DFT results

At the DFT-PBEsol level, Y₅SbP₄ in Immm shows a lowest optical phonon frequency at Γ (imaginary shown as negative) of 72.10 cm⁻¹.
According to HSE06+D3(BJ), C₄F₁₂P₂ in P1̄ (P = 0.5 GPa) has a lowest optical phonon frequency at Γ (imaginary shown as negative) of 19.07 cm⁻¹.
According to DFT-r2SCAN, GaAl2As2Sb in I-4m2 (+1.5% uniaxial strain along [100]) (remark: without LO-TO splitting) has a highest-frequency Γ mode without LO–TO splitting of 370 cm⁻¹.
According to HISS, Li₅CdCu₄ in Cmmm has a computed energy band gap of 0.00 eV.
According to SevenNet-l3i5 (machine-learned potential), VW₂C₂ in Immm has a lowest optical phonon frequency at Γ (imaginary shown as negative) of 91.68 cm⁻¹.
At the PBEsol+SOC level, CuGePTe in R3m shows a DOS within ~0.2 eV of EF of 0.315 states/eV per atom and a ⟨vF⟩ of 3.957 10⁵ m/s.
At the SevenNet-0 (machine-learned potential) level, RbAcS₂ in P6₃/mmc shows a formation energy from the elements of -1.89 eV per atom.
According to rVV10, Sn₃Ge₂S₁₀ in P3̄m1 (-1.6% (0001) biaxial strain) (remark: without LO-TO splitting) has a highest-frequency Γ mode without LO–TO splitting of 359 cm⁻¹.
According to DFT-PBEsol, Mg₂Zn₃Se₃Te₂ in R3m has an average electron effective mass of 0.11 m₀.
At the DFT-r2SCAN level, BaSr₂W₂O₉ in R3m shows an average electron effective mass of 0.89 m₀.
At the DFT-HSE06 level, Ga₃PAsN in Imm2 shows a computed energy band gap of 0.64 eV.
At the DFT-PBEsol level, Cu₃Ni₃Sn₂ in Fmmm (+3% (100) biaxial strain) (remark: doubtful) shows an E_strained − E_unstrained of 8.168 meV atom⁻¹.
According to DFT-PBEsol, CaSiTeO₆ in P312 has an average electron effective mass of 0.54 m₀.
According to DFT-r2SCAN, ZrMo2O8 in Pmn21 (-1% uniaxial strain along [001]) has an E_strained − E_unstrained of 0.580 meV atom⁻¹ and an applied uniaxial stress (σ > 0 for tension) of -0.888 GPa.
According to DFT-PBEsol, Na₂ZrSe₃ in C2/m has a formation energy from the elements of -1.30 eV per atom.
At the PET-OMat-S (machine-learned potential) level, TiWCu₂Ge₄ in P4mm (remark: without LO-TO splitting) shows a highest-frequency Γ mode without LO–TO splitting of 258 cm⁻¹.
At the PBEsol+SOC level, VMo₂Co₉ in P3̄m1 (remark: doubtful: it includes the strain energy of another functional's geometry) shows an alloy formation enthalpy from the Pm3̄m parent compounds VCo₃ and MoCo₃ of -1.310 meV atom⁻¹.
At the DFT-r2SCAN level, CaHfSb in P4/nmm shows an electron-phonon resistivity at 300 K of 25.5 micro-ohm cm.
According to DFT-PBEsol, KCaBi in P4/nmm has a cell volume per atom of 39.7 Å^3/atom.
According to DFT-HSE06, ZrAuAl in F4̄3m (+2% (001) biaxial strain) has a computed direct gap Eg,dir of 0.714 eV.
At the DFT-r2SCAN level, CaAgYZn in P4mm shows a formation energy from the elements of -0.32 eV per atom.
According to optB88-vdW, wurtzite CdTe in P63mc (+1% uniaxial strain along [0001], other dimensions held) has an E_strained − E_unstrained of 0.718 meV atom⁻¹ and an applied uniaxial stress (σ > 0 for tension) of 0.625 GPa.
According to DFT (LDA), zinc cyanamide in R3̄m has an elastic stiffness c33 of 466.9 GPa, an elastic stiffness c44 of 6.46 GPa and a Voigt-Reuss-Hill Poisson ratio ν_VRH of 0.395.
According to DFT-r2SCAN, YInSc2Te2 in P4mm (+0.8% biaxial strain in the (001) plane) has a lattice parameter a of 4.467 angstrom, a c of 8.055 angstrom, a density of 5.671 g/cm3, an average nearest-neighbor distance ⟨dNN⟩ of 3.040 angstrom, a minimum first-shell coordination distance d_min of In of 3.246 angstrom and a maximum distance from In to its first-shell neighbors of 3.994 angstrom.